First-principles data

Task: estimate the PET-OMat-S (machine-learned potential) result for rock-salt LuS (Fm-3m, No. 225) (+1.5% biaxial strain in the (001) plane).
Answer: elastic strain energy 6.081 meV atom⁻¹ and avg. in-plane stress (+ = tension) 3.218 GPa